DFT results

1. neutral La atom interacting with a neutral Tl atom in vacuum, lowest electronic state obtained, classical binary collision, repulsive part of the potential only, lanthanum on thallium at rest, incident energy in the lab frame: scalar-relativistic r2SCAN (remark: not checked against measurements) elastic stopping cross section at 168 eV 504 eV Å², elastic stopping cross section at 504 eV 971 eV Å², elastic stopping cross section at 1680 eV 1890 eV Å², elastic stopping cross section at 5039 eV 3190 eV Å²
2. neutral K atom interacting with a neutral Ti atom in vacuum, lowest electronic state obtained, classical binary collision, repulsive part of the potential only, potassium on titanium at rest, incident energy in the lab frame: scalar-relativistic r2SCAN (remark: not checked against measurements) elastic stopping cross section at 182 eV 311 eV Å², elastic stopping cross section at 545 eV 527 eV Å², elastic stopping cross section at 1817 eV 860 eV Å², elastic stopping cross section at 5450 eV 1170 eV Å²
3. an isolated pair of neutral K and Pt atoms, lowest electronic state found, classical scattering by the repulsive part of the potential, Pt striking K at rest, by laboratory energy: scalar-relativistic r2SCAN (remark: not checked against measurements) elastic stopping cross section at 599 eV 703 eV Å², elastic stopping cross section at 1797 eV 1340 eV Å², elastic stopping cross section at 5990 eV 2500 eV Å², elastic stopping cross section at 17969 eV 3910 eV Å²
4. neutral F atom interacting with a neutral Br atom in vacuum, lowest electronic state obtained, classical binary collision, repulsive part of the potential only, bromine on fluorine at rest, incident energy in the lab frame: scalar-relativistic r2SCAN (remark: not checked against measurements) elastic stopping cross section at 521 eV 421 eV Å², elastic stopping cross section at 1562 eV 780 eV Å², elastic stopping cross section at 5206 eV 1250 eV Å², elastic stopping cross section at 15617 eV 1680 eV Å²
5. neutral Ge atom interacting with a neutral W atom in vacuum, lowest electronic state obtained, classical binary collision, repulsive part of the potential only, tungsten on germanium at rest, incident energy in the lab frame: scalar-relativistic r2SCAN (remark: not checked against measurements) elastic stopping cross section at 353 eV 657 eV Å², elastic stopping cross section at 1059 eV 1260 eV Å², elastic stopping cross section at 3531 eV 2390 eV Å², elastic stopping cross section at 10594 eV 4040 eV Å²
6. neutral F atom interacting with a neutral Bi atom in vacuum, lowest electronic state obtained, classical binary collision, repulsive part of the potential only, fluorine on bismuth at rest, incident energy in the lab frame: scalar-relativistic r2SCAN (remark: not checked against measurements) elastic stopping cross section at 109 eV 59.3 eV Å², elastic stopping cross section at 327 eV 109 eV Å², elastic stopping cross section at 1091 eV 185 eV Å², elastic stopping cross section at 3273 eV 271 eV Å²
7. an isolated pair of neutral Os and Pb atoms, lowest electronic state found, classical scattering by the repulsive part of the potential, Os striking Pb at rest, by laboratory energy: scalar-relativistic r2SCAN (remark: not checked against measurements) elastic stopping cross section at 192 eV 574 eV Å², elastic stopping cross section at 575 eV 1140 eV Å², elastic stopping cross section at 1918 eV 2240 eV Å², elastic stopping cross section at 5754 eV 3910 eV Å²
8. neutral Zn atom interacting with a neutral Br atom in vacuum, lowest electronic state obtained, classical binary collision, repulsive part of the potential only, bromine on zinc at rest, incident energy in the lab frame: scalar-relativistic r2SCAN (remark: not checked against measurements) elastic stopping cross section at 222 eV 417 eV Å², elastic stopping cross section at 667 eV 785 eV Å², elastic stopping cross section at 2222 eV 1480 eV Å², elastic stopping cross section at 6666 eV 2290 eV Å²
9. neutral He atom interacting with a neutral Sc atom in vacuum, lowest electronic state obtained, classical binary collision, repulsive part of the potential only, scandium on helium at rest, incident energy in the lab frame: scalar-relativistic r2SCAN (remark: not checked against measurements) elastic stopping cross section at 1223 eV 235 eV Å², elastic stopping cross section at 3670 eV 319 eV Å², elastic stopping cross section at 12232 eV 388 eV Å², elastic stopping cross section at 36695 eV 356 eV Å²
10. neutral N atom interacting with a neutral Br atom in vacuum, lowest electronic state obtained, classical binary collision, repulsive part of the potential only, nitrogen on bromine at rest, incident energy in the lab frame: scalar-relativistic r2SCAN (remark: not checked against measurements) elastic stopping cross section at 118 eV 75.1 eV Å², elastic stopping cross section at 353 eV 131 eV Å², elastic stopping cross section at 1175 eV 200 eV Å², elastic stopping cross section at 3526 eV 261 eV Å²
11. neutral Se atom interacting with a neutral La atom in vacuum, lowest electronic state obtained, classical binary collision, repulsive part of the potential only, selenium on lanthanum at rest, incident energy in the lab frame: scalar-relativistic r2SCAN (remark: not checked against measurements) elastic stopping cross section at 157 eV 388 eV Å², elastic stopping cross section at 471 eV 718 eV Å², elastic stopping cross section at 1569 eV 1300 eV Å², elastic stopping cross section at 4706 eV 2050 eV Å²
12. an isolated pair of neutral S and Pt atoms, lowest electronic state found, classical scattering by the repulsive part of the potential, Pt striking S at rest, by laboratory energy: scalar-relativistic r2SCAN (remark: not checked against measurements) elastic stopping cross section at 708 eV 680 eV Å², elastic stopping cross section at 2125 eV 1320 eV Å², elastic stopping cross section at 7085 eV 2390 eV Å², elastic stopping cross section at 21255 eV 3670 eV Å²
13. neutral Ne atom interacting with a neutral Ca atom in vacuum, lowest electronic state obtained, classical binary collision, repulsive part of the potential only, neon on calcium at rest, incident energy in the lab frame: scalar-relativistic r2SCAN (remark: not checked against measurements) elastic stopping cross section at 150 eV 175 eV Å², elastic stopping cross section at 451 eV 278 eV Å², elastic stopping cross section at 1504 eV 436 eV Å², elastic stopping cross section at 4511 eV 532 eV Å²
14. neutral Zr atom interacting with a neutral Ta atom in vacuum, lowest electronic state obtained, classical binary collision, repulsive part of the potential only, tantalum on zirconium at rest, incident energy in the lab frame: scalar-relativistic r2SCAN (remark: not checked against measurements) elastic stopping cross section at 298 eV 637 eV Å², elastic stopping cross section at 895 eV 1270 eV Å², elastic stopping cross section at 2984 eV 2470 eV Å², elastic stopping cross section at 8951 eV 4130 eV Å²
15. an isolated pair of neutral Se and Os atoms, lowest electronic state found, classical scattering by the repulsive part of the potential, Se striking Os at rest, by laboratory energy: scalar-relativistic r2SCAN (remark: not checked against measurements) elastic stopping cross section at 142 eV 276 eV Å², elastic stopping cross section at 425 eV 547 eV Å², elastic stopping cross section at 1415 eV 1030 eV Å², elastic stopping cross section at 4245 eV 1730 eV Å²
16. neutral Ge atom interacting with a neutral Cd atom in vacuum, lowest electronic state obtained, classical binary collision, repulsive part of the potential only, cadmium on germanium at rest, incident energy in the lab frame: scalar-relativistic r2SCAN (remark: not checked against measurements) elastic stopping cross section at 255 eV 545 eV Å², elastic stopping cross section at 764 eV 1060 eV Å², elastic stopping cross section at 2548 eV 1930 eV Å², elastic stopping cross section at 7643 eV 3040 eV Å²
17. neutral W atom interacting with a neutral Os atom in vacuum, lowest electronic state obtained, classical binary collision, repulsive part of the potential only, osmium on tungsten at rest, incident energy in the lab frame: scalar-relativistic r2SCAN (remark: not checked against measurements) elastic stopping cross section at 203 eV 511 eV Å², elastic stopping cross section at 610 eV 1070 eV Å², elastic stopping cross section at 2035 eV 2180 eV Å², elastic stopping cross section at 6104 eV 3900 eV Å²
18. neutral Mg atom interacting with a neutral La atom in vacuum, lowest electronic state obtained, classical binary collision, repulsive part of the potential only, lanthanum on magnesium at rest, incident energy in the lab frame: scalar-relativistic r2SCAN (remark: not checked against measurements) elastic stopping cross section at 672 eV 732 eV Å², elastic stopping cross section at 2015 eV 1200 eV Å², elastic stopping cross section at 6715 eV 2000 eV Å², elastic stopping cross section at 20145 eV 2840 eV Å²
19. neutral Rb atom interacting with a neutral Re atom in vacuum, lowest electronic state obtained, classical binary collision, repulsive part of the potential only, rhenium on rubidium at rest, incident energy in the lab frame: scalar-relativistic r2SCAN (remark: not checked against measurements) elastic stopping cross section at 318 eV 692 eV Å², elastic stopping cross section at 954 eV 1340 eV Å², elastic stopping cross section at 3179 eV 2530 eV Å², elastic stopping cross section at 9536 eV 4190 eV Å²
20. neutral Te atom interacting with a neutral W atom in vacuum, lowest electronic state obtained, classical binary collision, repulsive part of the potential only, tungsten on tellurium at rest, incident energy in the lab frame: scalar-relativistic r2SCAN (remark: not checked against measurements) elastic stopping cross section at 244 eV 680 eV Å², elastic stopping cross section at 732 eV 1310 eV Å², elastic stopping cross section at 2441 eV 2490 eV Å², elastic stopping cross section at 7322 eV 4210 eV Å²
21. neutral Br atom interacting with a neutral Ta atom in vacuum, lowest electronic state obtained, classical binary collision, repulsive part of the potential only, tantalum on bromine at rest, incident energy in the lab frame: scalar-relativistic r2SCAN (remark: not checked against measurements) elastic stopping cross section at 326 eV 680 eV Å², elastic stopping cross section at 979 eV 1300 eV Å², elastic stopping cross section at 3265 eV 2420 eV Å², elastic stopping cross section at 9794 eV 4060 eV Å²
22. an isolated pair of neutral P and Re atoms, lowest electronic state found, classical scattering by the repulsive part of the potential, Re striking P at rest, by laboratory energy: scalar-relativistic r2SCAN (remark: not checked against measurements) elastic stopping cross section at 701 eV 680 eV Å², elastic stopping cross section at 2104 eV 1270 eV Å², elastic stopping cross section at 7012 eV 2240 eV Å², elastic stopping cross section at 21035 eV 3430 eV Å²
23. an isolated pair of neutral B and Sc atoms, lowest electronic state found, classical scattering by the repulsive part of the potential, B striking Sc at rest, by laboratory energy: scalar-relativistic r2SCAN (remark: not checked against measurements) elastic stopping cross section at 124 eV 72.8 eV Å², elastic stopping cross section at 372 eV 119 eV Å², elastic stopping cross section at 1240 eV 161 eV Å², elastic stopping cross section at 3721 eV 185 eV Å²
24. an isolated pair of neutral Ru and Re atoms, lowest electronic state found, classical scattering by the repulsive part of the potential, Ru striking Re at rest, by laboratory energy: scalar-relativistic r2SCAN (remark: not checked against measurements) elastic stopping cross section at 154 eV 332 eV Å², elastic stopping cross section at 463 eV 686 eV Å², elastic stopping cross section at 1543 eV 1380 eV Å², elastic stopping cross section at 4628 eV 2330 eV Å²
25. an isolated pair of neutral O and Rh atoms, lowest electronic state found, classical scattering by the repulsive part of the potential, O striking Rh at rest, by laboratory energy: scalar-relativistic r2SCAN (remark: not checked against measurements) elastic stopping cross section at 116 eV 67.7 eV Å², elastic stopping cross section at 347 eV 126 eV Å², elastic stopping cross section at 1155 eV 220 eV Å², elastic stopping cross section at 3466 eV 301 eV Å²
26. neutral Re atom interacting with a neutral Bi atom in vacuum, lowest electronic state obtained, classical binary collision, repulsive part of the potential only, bismuth on rhenium at rest, incident energy in the lab frame: scalar-relativistic r2SCAN (remark: not checked against measurements) elastic stopping cross section at 212 eV 648 eV Å², elastic stopping cross section at 637 eV 1270 eV Å², elastic stopping cross section at 2122 eV 2490 eV Å², elastic stopping cross section at 6367 eV 4320 eV Å²
27. an isolated pair of neutral Fe and Cs atoms, lowest electronic state found, classical scattering by the repulsive part of the potential, Fe striking Cs at rest, by laboratory energy: scalar-relativistic r2SCAN (remark: not checked against measurements) elastic stopping cross section at 142 eV 258 eV Å², elastic stopping cross section at 426 eV 490 eV Å², elastic stopping cross section at 1420 eV 899 eV Å², elastic stopping cross section at 4261 eV 1420 eV Å²
28. an isolated pair of neutral Kr and In atoms, lowest electronic state found, classical scattering by the repulsive part of the potential, Kr striking In at rest, by laboratory energy: scalar-relativistic r2SCAN (remark: not checked against measurements) elastic stopping cross section at 173 eV 430 eV Å², elastic stopping cross section at 519 eV 798 eV Å², elastic stopping cross section at 1730 eV 1490 eV Å², elastic stopping cross section at 5189 eV 2330 eV Å²
29. neutral Ne atom interacting with a neutral Hg atom in vacuum, lowest electronic state obtained, classical binary collision, repulsive part of the potential only, mercury on neon at rest, incident energy in the lab frame: scalar-relativistic r2SCAN (remark: not checked against measurements) elastic stopping cross section at 1094 eV 676 eV Å², elastic stopping cross section at 3282 eV 1200 eV Å², elastic stopping cross section at 10940 eV 2050 eV Å², elastic stopping cross section at 32821 eV 3040 eV Å²
30. neutral Al atom interacting with a neutral Zn atom in vacuum, lowest electronic state obtained, classical binary collision, repulsive part of the potential only, aluminum on zinc at rest, incident energy in the lab frame: scalar-relativistic r2SCAN (remark: not checked against measurements) elastic stopping cross section at 141 eV 171 eV Å², elastic stopping cross section at 424 eV 307 eV Å², elastic stopping cross section at 1413 eV 504 eV Å², elastic stopping cross section at 4238 eV 697 eV Å²
31. an isolated pair of neutral F and Mn atoms, lowest electronic state found, classical scattering by the repulsive part of the potential, F striking Mn at rest, by laboratory energy: scalar-relativistic r2SCAN (remark: not checked against measurements) elastic stopping cross section at 135 eV 112 eV Å², elastic stopping cross section at 404 eV 191 eV Å², elastic stopping cross section at 1346 eV 318 eV Å², elastic stopping cross section at 4037 eV 418 eV Å²
32. neutral Mo atom interacting with a neutral Tc atom in vacuum, lowest electronic state obtained, classical binary collision, repulsive part of the potential only, technetium on molybdenum at rest, incident energy in the lab frame: scalar-relativistic r2SCAN (remark: not checked against measurements) elastic stopping cross section at 202 eV 439 eV Å², elastic stopping cross section at 606 eV 896 eV Å², elastic stopping cross section at 2020 eV 1770 eV Å², elastic stopping cross section at 6061 eV 2820 eV Å²